DFT results

We ran DFT-PBE on ZrTi3Si2Ge2 [Pm, monoclinic] (remark: doubtful: it includes the strain energy of another functional's geometry) and found that its formation energy is -0.7 eV per atom. When Na3Cr3GeO8 [P2/m, monoclinic] is calculated with DFT-PBEsol, the formation energy is -2.0 eV per atom. When BaMg4Si3 [P4/mmm, tetragonal] is calculated with DFT-PBEsol (remark: doubtful: it includes the strain energy of another functional's geometry), the formation energy is -0.3 eV per atom. We ran DFT (r2SCAN) on RuCoPtNi [Pmmm] (remark: doubtful: it includes the strain energy of another functional's geometry) and found that its formation energy is 0.0 eV per atom. When AuInAl [F-43m] is calculated with SevenNet-0 (machine-learned potential), the formation energy is -0.3 eV per atom. When Sr2BiTaO6 [I4/m, tetragonal] is calculated with PW91 (remark: doubtful: it includes the strain energy of another functional's geometry), the formation energy is -2.6 eV per atom. Experimentally, GeO2 (P42/mnm) has a formation enthalpy of -580.2 kJ/mol (crII, 298.15 K). We ran SevenNet-0+D3(BJ) (machine-learned potential) on rutile GeO2 and found that its formation energy is -1.8 eV per atom. When AuCuSnSb [P3m1, trigonal] is calculated with DFT-PBE, the formation energy is -0.1 eV per atom. When Ti2S3Se [P3m1] is calculated with DFT (r2SCAN) (remark: doubtful: it includes the strain energy of another functional's geometry), the formation energy is -1.4 eV per atom. When NbN (hexagonal) is measured, the formation enthalpy is -55.9 kcal/mol (298 K). We ran DFT-PBE on delta-NbN and found that its formation energy is -1.0 eV per atom. When Hg2SeTe [Pmc21, orthorhombic] is calculated with DFT-PBE (remark: doubtful: it includes the strain energy of another functional's geometry), the formation energy is -0.2 eV per atom. We ran AM05 on Fe4MnNi2 [R-3m] (remark: doubtful: it includes the strain energy of another functional's geometry) and found that its formation energy is 0.2 eV per atom. When Sn4SiGe3N8 [P1, triclinic] is calculated with DFT-PBE, the formation energy is 0.0 eV per atom. When Sc4Se3S [Pm-3m] is calculated with DFT (r2SCAN), the formation energy is -1.9 eV per atom. When NaBaCeAsO6 [F-43m, cubic] is calculated with MACE-MPA-0 (machine-learned potential), the formation energy is -2.5 eV per atom. When RhIrO4 [Cmmm] is calculated with DFT-PBEsol, the formation energy is -0.9 eV per atom. We ran DFT-PBE on CdGeBi2 [P-4m2, tetragonal] and found that its formation energy is 0.2 eV per atom. When MgLu4Pd2Zn [R-3m, rhombohedral] is calculated with DFT-PBE, the formation energy is -0.5 eV per atom. We ran DFT (LDA) on CaZnAsBr [R3m, rhombohedral] and found that its formation energy is -0.7 eV per atom. We ran DFT-PBEsol on CSi2N4 [P21/m, monoclinic] and found that its formation energy is -0.5 eV per atom. When AlB3As4 [Imm2] is calculated with PBE+D2 (remark: doubtful: it includes the strain energy of another functional's geometry), the formation energy is 0.6 eV per atom. We ran DFT-PBE on MgCd7O8 [R3m] and found that its formation energy is -1.2 eV per atom. We ran SCAN on FePd3Ni3Al [P-4m2, tetragonal] (remark: doubtful: it includes the strain energy of another functional's geometry) and found that its formation energy is -0.4 eV per atom. When PbSi4C2Ge3 [R3m, rhombohedral] is calculated with vdW-DF (remark: doubtful: it includes the strain energy of another functional's geometry), the formation energy is 0.4 eV per atom.